clean ruthenium (0001) versus OH-terminated amorphous HfO₂ (6.7 OH/nm²), initial uptake of RuO4 with no inhibitor, at 10 Pa precursor by transition-state theory on r²SCAN+rVV10 (no better than guessing on published processes) (remark: this method missed its lab check on sticking probabilities; first steps on ideal surfaces, not a film's selectivity; one patch of a glass that a learned potential made; the limits are for a further step that takes 1 s or no time; this approach missed its lab check on selectivity; uptake on Ru(0001) may be too high) => log10 uptake-rate ratio, Ru(0001) over HfO₂, at 150 °C (lower bound) 9.5, log10 uptake-rate ratio, Ru(0001) over HfO₂, at 250 °C (lower bound) 8.5, log10 uptake-rate ratio, Ru(0001) over HfO₂, at 350 °C (lower bound) 7.8, upper bound on log10 of the uptake-rate ratio, Ru(0001) to HfO₂, at 150 °C 18.1, upper bound on log10 of the uptake-rate ratio, Ru(0001) to HfO₂, at 250 °C 18.0, upper bound on log10 of the uptake-rate ratio, Ru(0001) to HfO₂, at 350 °C 18.0